Calculated properties

NiAs-type CrSb, (11-20) surface plane, 6.0 Å film by GGA-PBE → ⟨d_NN⟩ 2.697 Å, z_max − z_min of the slab's atomic positions 4.007 Å, shortest nearest-neighbor distance 2.691 Å
PtAuSn8 (space group C222), (010) surface, 5.9 Å film by GGA-PBE → ⟨d_NN⟩ 2.802 Å, z_max − z_min of the slab's atomic positions 2.788 Å, shortest nearest-neighbor distance 2.791 Å
rock-salt ZnO, (001) surface plane, 4.3 Å film by GGA-PBE → ⟨d_NN⟩ 2.134 Å, z_max − z_min of the slab's atomic positions 2.212 Å, shortest nearest-neighbor distance 2.134 Å
SnGeTeSe3, 2D sheet by GGA-PBEsol → ⟨d_NN⟩ 2.644 Å, thickness excluding van der Waals radii 3.347 Å, lattice parameter along the a axis 3.673 Å, unit cell dimension b 6.596 Å, mean bond length at the Se site for 3-fold coordination 2.646 Å, mean bond length at the Te site for 3-fold coordination 2.849 Å
4H-CdI2, 2D sheet, 1 layer by r²SCAN+D3(BJ) → ⟨d_NN⟩ 3.004 Å, thickness excluding van der Waals radii 3.454 Å, lattice parameter along the a axis 4.258 Å
zinc-blende AlP (space group F-43m), (110) surface plane, 7.8 Å film by GGA-PBE → ⟨d_NN⟩ 2.346 Å, z_max − z_min of the slab's atomic positions 6.227 Å, shortest nearest-neighbor distance 2.336 Å
trigonal SbI3, 2D sheet, 2 layers by PBE+D3(BJ) → ⟨d_NN⟩ 3.026 Å, thickness excluding van der Waals radii 10.44 Å, average interlayer spacing 6.867 Å
Ti, (10-10) film, about 14 Å thick, with Nb for the outermost Ti by GGA-PBE → ⟨d_NN⟩ 2.656 Å, thickness excluding van der Waals radii 12.97 Å, separation between a replacement atom and the closest atom in the rest of the thin film 2.571 Å
Sn2Ge2Se3S5, sheet by GGA-PBEsol → ⟨d_NN⟩ 2.483 Å, thickness excluding van der Waals radii 3.126 Å, lattice parameter along the a axis 7.172 Å, unit cell dimension b 12.43 Å, mean bond length at the Se site for 3-fold coordination 2.596 Å, mean bond length at the S site for 3-fold coordination 2.509 Å
rhombohedral Cd4SSeTe2 (space group R3m), (11-20) surface plane, 4.4 Å film by r2SCAN meta-GGA → ⟨d_NN⟩ 2.613 Å, z_max − z_min of the slab's atomic positions 3.085 Å, shortest nearest-neighbor distance 2.469 Å
monoclinic aluminum niobium oxide (AlNbO4) (space group P2_1), (100) surface plane, 9.7 Å film by GGA-PBEsol → ⟨d_NN⟩ 1.864 Å, z_max − z_min of the slab's atomic positions 9.244 Å, shortest nearest-neighbor distance 1.786 Å
LiNbO3-type ZnTiO3, (11-20) surface plane, 10.3 Å film by GGA-PBE → ⟨d_NN⟩ 1.884 Å, z_max − z_min of the slab's atomic positions 9.678 Å, shortest nearest-neighbor distance 1.768 Å